Computed values

bond-breaking step that turns adsorbed AlH(CH3) into adsorbed Al(CH3) plus hydrogen adatom on Al/Rh-terminated RhAl(110)
functional: harmonic transition-state theory on RPBE//rev-vdW-DF2
300 °C reverse rate constant per site at unit coverages, log10(k/s⁻¹): 12.4

CH3OH* + O* → CH3O* + OH* step on the (110) surface of W
functional: harmonic transition-state theory on rev-vdW-DF2
remark: this method missed its lab check on barriers
300 °C reverse rate constant per site at unit coverages, log10(k/s⁻¹): 9.4

reaction Ti(cyclo[CCHCHCHCH])(Cp)* → Ti(Cp)* + cyclo[CCHCHCHCH]* on Si-terminated C54-TiSi2(111)
functional: harmonic transition-state theory on rev-vdW-DF2
remark: this method missed its lab check on barriers; the surface itself rearranges
300 °C reverse rate constant per site at unit coverages, log10(k/s⁻¹): 3.7

H-H bond scission in adsorbed H2 to give 2 H* on Rh(111) precovered by 7.9 H nm⁻², 1.01 nm² cell
functional: harmonic transition-state theory on r²SCAN+rVV10//rev-vdW-DF2
remark: the same calculation in rev-vdW-DF2 missed its lab check on clean surfaces' barriers; the slab's lower magnetic state isn't used
300 °C reverse rate constant per site at unit coverages, log10(k/s⁻¹): 8.5
log10 of the probability of reaction per impinging gas molecule at 300 °C, provided the layer does not block it: 0.0